Calculated properties

The V<sub>As</sub> defect in rhombohedral SbAsTeSe<sub>2</sub> (R3m, No. 160) (at the allowed chemical potentials that minimize its formation energy) was studied in r²SCAN+rVV10 with HSE06 band edges, where its formation energy with Fermi level in mid gap equals 0.03 eV.

Within r²SCAN with HSE06 band edges, Mn on the Y site in SrYF5 (C2/c, no. 15) is found to have a unpaired electrons (charge +4) of 4, a unpaired electrons (charge +1) of 3, a unpaired electrons (charge 0) of 4, a unpaired electrons (charge -1) of 5 and a unpaired electrons (charge -2) of 4.

The Te<sub>i</sub> defect in monoclinic Sn<sub>2</sub>TeSe<sub>6</sub> (C2/m, No. 12) (at the allowed chemical potentials that minimize its formation energy) was studied in r²SCAN+rVV10 with HSE06 band edges (remark: further charges may be stable), where its formation energy with Fermi level in mid gap equals 0.95 eV.

Within HSE06, a nearest-neighbor Zn<sub>Al</sub>–Ca<sub>Al</sub> pair in AlN is found to have a binding energy (positive if they attract) (Fermi level at the valence band's top) of 0.23 eV, a binding energy (positive if they attract) (Fermi level at mid-gap) of -0.54 eV, a binding energy (positive if they attract) (Fermi level at the conduction band's bottom) of -0.54 eV and a binding energy (positive if they attract) (between neutral defects) of 0.41 eV.

Within r2SCAN, hexagonal CeNiAs (P-6m2, No. 187) is found to have a net magnetic moment of 0.34 μB per atom.

Within HSE06, the Se<sub>i</sub> defect in 2H-MoSeS is found to have a transition level above valence band (0/-2) of 1.33 eV and a transition level below conduction band (0/-2) of 0.03 eV.

The V<sub>O</sub> defect in rhombohedral In<sub>3</sub>AlO<sub>6</sub> (R-3, No. 148) (at (0.02, 0.2, 0.4), Wyckoff 18f) was studied in HSE06 (remark: further charges may be stable), where its transition level above valence band (+2/0) equals 2.73 eV and its transition level below conduction band (+2/0) equals 0.61 eV.

Within HSE06, the V<sub>Ge</sub> defect in K2NiF4-type Ca<sub>2</sub>GeO<sub>4</sub> (I4/mmm, No. 139) is found to have a transition level above valence band (+2/+1) of 0.83 eV and a transition level below conduction band (+2/+1) of 4.26 eV.

Within r²SCAN with HSE06 band edges, the V<sub>Ge</sub> defect in beta-Ge<sub>3</sub>N<sub>4</sub> is found to have a transition level above valence band (0/-1) of 2.63 eV, a transition level below conduction band (0/-1) of 1.07 eV, a transition level above valence band (-3/-4) of 2.90 eV and a transition level below conduction band (-3/-4) of 0.80 eV.

The Li<sub>Zn</sub> defect in rhombohedral ZnAlAsS (R3m, No. 160) was studied in r²SCAN with HSE06 band edges (remark: further charges may be stable), where its transition level above valence band (0/-1) equals 0.35 eV and its transition level below conduction band (0/-1) equals 1.92 eV.

Within r2SCAN, the (010) facet of monoclinic BiMgVO<sub>5</sub> (P2<sub>1</sub>/c, No. 14) (O-terminated, with O beneath, from the bulk band edges) is found to have an electron affinity of 4.70 eV.

The (001) facet of tetragonal Tb<sub>2</sub>MgGe<sub>2</sub> (P4/mbm, No. 127) (MgGe<sub>2</sub>-terminated, with 2 Tb beneath) was studied in r2SCAN, where its work function equals 4.27 eV.

Within r²SCAN+rVV10 with HSE06 band edges, the O<sub>Cl</sub> defect in orthorhombic CsAgCl<sub>2</sub> (Wyckoff position 4c at (0, 0.72, 0.25), growth conditions giving the defect its lowest formation energy) (remark: further charges may be stable) is found to have a formation energy with Fermi level in mid gap of 1.16 eV.

Within r2SCAN, the (101) facet of tetragonal CuIn<sub>2</sub>AsS<sub>2</sub> (I-4m2, No. 119) (As-terminated, with In beneath and, on the other side, Cu-terminated, with S beneath) is found to have a mean surface energy of 0.57 J/m² and a mean tensile surface stress averaged over directions of 0.2 N/m.

Within r²SCAN+U, the (001) surface plane of MgGaVO4 (Imma) (top layer 2 O, then 2 Mg and, on the other side, top layer Ga, then V2O4) is found to have a mean surface energy of 1.58 J/m², an empty surface states below conduction bottom of 0.33 eV and a mean tensile surface stress averaged over directions of 0.6 N/m.

The (010) surface of Ba2GdMoO6 (C2/m) (ending in GdMoO4 over O, from the bulk band edges) was studied in r²SCAN+U, where its electron affinity equals 3.12 eV.

Within r²SCAN with HSE06 band edges, the H<sub>i</sub> defect in monoclinic Y(SeO<sub>3</sub>)F (P2<sub>1</sub>/m, No. 11) is found to have a unpaired electrons (charge +1) of 0.00, a unpaired electrons (charge 0) of 1 and a unpaired electrons (charge -1) of 0.00.

Within r2SCAN, the random-alloy phase of Zn<sub>0.062</sub>Mg<sub>0.938</sub>O (Fm-3m, No. 225) is found to have a volume of 9.3 Å³ per atom.

The (21-30) facet of wurtzite AlP (P6<sub>3</sub>mc, No. 186) (AlP-terminated, with AlP beneath, from the bulk band edges) was studied in HSE06, where its electron affinity equals 3.42 eV.

Within HSE06, the (11-1) facet of monoclinic AgHfO(PO<sub>4</sub>) (C2/c, No. 15) (Ag-terminated, with 2 O beneath, from the bulk band edges) is found to have an electron affinity of 3.24 eV.

Within r²SCAN+rVV10, Ba2RhGe (R3m) is found to have a net magnetic moment of 0.00 μB per atom.

Ge on La's site next to Y on La's site in hexagonal La2O3 (P-3m1) was studied in HSE06 (remark: Ge_La–Y_La(-1) has rearranged away from the named sites; the host may rearrange around Ge_La–Y_La(-1)), where its net spin moment (charge -1) equals 0 μB.

F on Se's site in InSiSe3 (P-31m) was studied in r²SCAN+rVV10 with HSE06 band edges, where its unpaired electrons (charge +1) equals 0.00, its unpaired electrons (charge 0) equals 1 and its unpaired electrons (charge -1) equals 0.00.

Within r2SCAN, the (001) facet of orthorhombic FeGaAl (Pmmm, No. 47) (Al-terminated, with FeGa beneath and, on the other side, FeGa-terminated, with Al beneath) is found to have a mean surface energy of 1.52 J/m² and a mean tensile surface stress averaged over directions of 1.0 N/m.